- Sc2BiSbTe6 (Cm), neutral Sc interstitial, 30-atom cell: DFT (LDA) computed gap between the highest occupied and lowest unoccupied levels 0.000 eV